{"compound": "RbScF4", "space_group": "Cmcm", "method": "r²SCAN", "hole mass (along a) [m_e]": 3.8, "hole mass (along b) [m_e]": 25, "hole mass (along c) [m_e]": 25}
{"compound": "SrGa2TiO6", "space_group": "C2/c", "method": "r²SCAN", "hole mass (at 5° from a) [m_e]": 3.9, "hole mass (along b) [m_e]": 8.2, "hole mass (at 5° from the normal to the ab plane) [m_e]": 8.2}
{"compound": "Pr2ZnPdO6", "space_group": "P21/c", "method": "r²SCAN", "hole mass (at 15° from the normal to the bc plane) [m_e]": 2.3, "hole mass (along b) [m_e]": 2.7, "hole mass (at 15° from c) [m_e]": 3.5}
{"compound": "Na2ZnGeBr6", "space_group": "R3", "method": "r2SCAN+rVV10", "hole mass (in the ab plane) [m_e]": 6.6, "hole mass (along c) [m_e]": 3.7}
{"compound": "CsNa2YCl6", "space_group": "R3", "method": "r2SCAN+rVV10", "hole mass (in the ab plane) [m_e]": 3.5, "hole mass (along c) [m_e]": 17}
{"compound": "CsTi(SO4)2", "space_group": "P-1", "method": "r2SCAN+U", "hole mass (at 6° from the normal to the ac plane) [m_e]": 6.1, "hole mass (at 6° from a) [m_e]": 21}
{"compound": "painite (CaAl9ZrO18B)", "method": "r²SCAN", "hole mass (in the ab plane) [m_e]": 6.7, "hole mass (along c) [m_e]": 17}
{"compound": "lithium strontium yttrium sulfide (LiSrYS3)", "space_group": "No. 12", "method": "r²SCAN", "hole mass (at 17° from [101]) [m_e]": 0.68, "hole mass (at 21° from [10−1]) [m_e]": 2.4, "hole mass (along b) [m_e]": 4.7}
{"compound": "indium molybdenum oxide (In2MoO6)", "space_group": "No. 136", "method": "r²SCAN", "hole mass (in the ab plane) [m_e]": 2.1, "hole mass (along c) [m_e]": 2.5}
{"compound": "rubidium praseodymium niobium oxide (RbPrNb2O7)", "space_group": "No. 74", "method": "r²SCAN", "hole mass (along a) [m_e]": 3.7, "hole mass (along c) [m_e]": 7.6, "hole mass (along b) [m_e]": 15}
{"compound": "barium silver telluride (BaAg6Te4)", "space_group": "No. 8", "method": "r2SCAN+rVV10", "hole mass (along b) [m_e]": 0.13, "hole mass (at 5° from c) [m_e]": 0.77, "hole mass (at 5° from the normal to the bc plane) [m_e]": 1.2}
{"compound": "barium tin telluride (Ba3SnTe4)", "space_group": "No. 123", "method": "r2SCAN+rVV10", "hole mass (in the ab plane) [m_e]": 0.16, "hole mass (along c) [m_e]": 46}
{"compound": "AgAlS2", "space_group": "P3m1", "method": "r²SCAN", "hole mass (in the ab plane) [m_e]": 0.83, "hole mass (along c) [m_e]": 1.2}
{"compound": "potassium sodium mercury fluoride (K2NaHgF6)", "space_group": "No. 14", "method": "r²SCAN", "hole mass (along b) [m_e]": 9.3, "hole mass (along a) [m_e]": 11}
{"compound": "Sr5SnS6", "space_group": "C2/m", "method": "r2SCAN+rVV10", "hole mass (at 6° from c) [m_e]": 2.0, "hole mass (at 6° from the normal to the bc plane) [m_e]": 2.1, "hole mass (along b) [m_e]": 9.6}
{"compound": "rubidium potassium uranium telluride (Rb2KUTe4)", "space_group": "No. 10", "method": "r2SCAN+rVV10", "hole mass (along b) [m_e]": 1.2, "hole mass (at 5° from the normal to the ab plane) [m_e]": 1.2, "hole mass (at 5° from a) [m_e]": 1.8}